[optB88-vdW//rev-vdW-DF2] Pt(CH3)2(cod) adsorbed on Pt(111), cod: 1,5-cyclooctadiene (remark: the same calculation in rev-vdW-DF2 missed its lab check): adsorption energy (negative if bound) = -2.19 eV, formation energy (against Pt(s), CH4(g) and H2(g)) = 7.68 eV
[HSE06 hybrid DFT] ZrO2 in the tetragonal P42/nmc phase with 6.25% magnesium and 6.25% tungsten substitution on the cation sublattice, zero pressure, one Zr28Mg2W2O64 SQS (remark: not checked against measurements; the tetragonal cell is distorted, and is tetragonal only on average): mean optical permittivity = 4.63